According to hybrid DFT (HSE06), C on Ga's site with added H near the interface of Al2O3 on GaN(0001) (3.3 Å deep in GaN, interface 1, Ga-face (0001) GaN/Al₂O₃) (remark: one site in one model; the passivant doesn't stay bonded at the defect; this method missed its lab check) has an A_iso(C1̄3) at the site of maximum spin density, q = +3 of 142.9 MHz.

According to hybrid DFT (HSE06), the C_Si substitutional defect near the SiO₂-on-4H-SiC polar-face interfaces (model 3) (4H-SiC(0001̄)/SiO₂, C face, interface 2, 1.6 Å inside the SiC, site coordination 4 C) (remark: one site in one model; this method missed its lab check) has an A_iso(C1̄3) at the site of maximum spin density, q = +1 of 18.1 MHz.

According to hybrid DFT (HSE06), substitutional C on an O site with added H near the amorphous HfO₂/amorphous InGaZnO₄ interface (3.1 Å deep in a-InGaZnO₄, measured from interface 1) (remark: one site in one model; its depth differs with its charge; this method missed its lab check) has an A_iso(C1̄3) at the site of maximum spin density, q = +2 of 86.3 MHz.